Crystal	Space group	Case	Functional	Remark	Result
Zr₂Rh₄AlSb	R3̄m	-	rVV10	-	DOS near EF (about ±0.2 eV) 0.457 states/eV per atom
Hg₂BiBr	P3m1	-	PBEsol	-	DOS near EF (about ±0.2 eV) 0.410 states/eV per atom; mean Fermi velocity ⟨vF⟩ 6.063 10⁵ m/s
AlNb	P4/mmm	on the lattice of AlMn	WC	-	DOS near EF (about ±0.2 eV) 0.543 states/eV per atom
PbSi₄C₄Sn	R3m	-	LAK	doubtful	DOS near EF (about ±0.2 eV) 0.116 states/eV per atom
Au (gold)	I4/mmm	-	PBE	-	DOS near EF (about ±0.2 eV) 0.280 states/eV per atom; mean Fermi velocity ⟨vF⟩ 14.00 10⁵ m/s
SnGe₂C	P3m1	-	rev-vdW-DF2	-	DOS near EF (about ±0.2 eV) 0.442 states/eV per atom; mean Fermi velocity ⟨vF⟩ 7.300 10⁵ m/s
IrRhAl	P3m1	-	RPBE	-	DOS near EF (about ±0.2 eV) 0.853 states/eV per atom; mean Fermi velocity ⟨vF⟩ 3.436 10⁵ m/s
LiPt₆Pd	P4/mmm	-3% uniaxial strain along [001]	PBEsol	-	DOS near EF (about ±0.2 eV) 0.992 states/eV per atom; strain energy 7.177 meV/atom; uniaxial stress (tension positive) -5.431 GPa
TiWSi4	F222	-	WC	-	DOS near EF (about ±0.2 eV) 0.334 states/eV per atom
Sc₂V	P6̄m2	-	r2SCAN	-	DOS near EF (about ±0.2 eV) 0.774 states/eV per atom; mean Fermi velocity ⟨vF⟩ 3.349 10⁵ m/s; spin polarization around the Fermi energy -47.73 %; highest spin magnetic moment among all atomic sites 1.755 μB
VMoSi4	Cmmm	-	PBEsol	-	DOS near EF (about ±0.2 eV) 0.350 states/eV per atom; Hill-averaged shear modulus GH 162.2 GPa; isotropic Young's modulus in the Voigt–Reuss–Hill (VRH) scheme 384.0 GPa
ordered Sn₀.₅Ge₀.₅	P3m1	+2.4% biaxial strain in the (0001) plane	PBEsol	-	DOS near EF (about ±0.2 eV) 0.106 states/eV per atom; strain energy 10.06 meV/atom; ⟨σ∥⟩ (tension positive) 2.428 GPa